First-principles data

We ran r2SCAN+rVV10 on a free-standing (111) slab of polar orthorhombic (Pca21) HfO2 with 5 cation layers (P ∥ c, 3 NH3(ads) per face, 45 Å² cell) (remark: not checked against measurements; sensitive to the arrangement of H) and found that its vacuum level difference between the polar faces (positive minus negative) is -1.60 eV and its ionisation energy minus that of the adsorbate-free film (taken from the bulk valence band edge, mean of both sides) is -2.78 eV.